DFT results

MgZn2WN4 (100) (space group #121), film 7.0 angstroms in thickness by DFT (PBEsol) -> conduction band minimum below the vacuum level 5.68 eV
Ag2Cu3Al8 (space group #65), neutral V_Al center (11-fold site), calculated in a cell of 26 atoms by r2SCAN meta-GGA -> mean outward displacement of first-shell atoms from the defect site -0.248 Å, maximum host-atom displacement 2.309 Å
Zr5TiN6 (space group #12), neutral V_Zr center (site 2 of 3), vs. pure elements, 36 atoms/cell by PET-MAD-S 1.6 (machine-learned potential) -> E_f 2.66 eV
HgZn2S2Se (space group #156) by r2SCAN meta-GGA -> unit-cell parameter a 3.989 Å, lattice constant c 9.870 Å
Sc4Au2CuGa (space group #166) by HSE12s -> calculated band-gap energy 0.00 eV
KMgAgSe2 (space group #67), neutral K_Ag center, vs. pure elements, 30 atoms/cell by r2SCAN meta-GGA -> E_f -1.16 eV
Sr2SnO4 (space group P42/ncm), Cd substituting for Sr, 1 in 8 by HSE06 hybrid DFT -> energy of substitution 4.21 eV
Ca2In8Ga (space group #123) by mBEEF -> electronic density of states near the Fermi level (within about 0.4 eV) 0.437 states/eV per atom
ScGeBiTe4 (space group #160), 2D sheet, 1-layer by rev-vdW-DF2 (remark: doubtful) -> conduction band minimum below the vacuum level 4.99 eV
Ga6NP3As2 (space group Pm) by r2SCAN meta-GGA -> unit-cell parameter a 6.581 Å, lattice parameter b 3.806 Å, lattice constant c 9.267 Å, crystallographic density Dx 4.830 g cm⁻³, average nearest-neighbor distance 2.241 Å, β angle of the conventional unit cell 90.34 °
InAlSe2 (space group #2) by HSE06 hybrid DFT -> hole conductivity effective mass (directional harmonic mean) 0.311 mₑ
cubic K2SiF6 by DFT (PBEsol) -> conduction-band effective mass 0.56 mₑ
HgZn4S2Se3 (space group #8) by r2SCAN meta-GGA -> unit-cell parameter a 6.920 Å, lattice parameter b 4.001 Å, lattice constant c 16.56 Å, crystallographic density Dx 5.582 g cm⁻³, average nearest-neighbor distance 2.405 Å, average distance from Zn to its 4 nearest neighbors 2.428 Å
CsAuZnTe2 (space group #12), Hg_Zn center, 1 out of 6 by PBEsol+D3(BJ) (remark: doubtful: it includes the strain energy of another functional's geometry) -> energy of substitution 0.55 eV
Ti4Ir3 (space group #176) by optB88-vdW -> electronic density of states near the Fermi level (within about 0.4 eV) 0.695 states/eV per atom
Cu2Ga2TeS3 (space group C2) by HSE06 hybrid DFT -> median optical transition energy E_med 5.943 eV